Simulation summary

Task: estimate the HSE result for NaMnF4 (#12).
Answer: electronic band gap at the HSE06 level 4.11 eV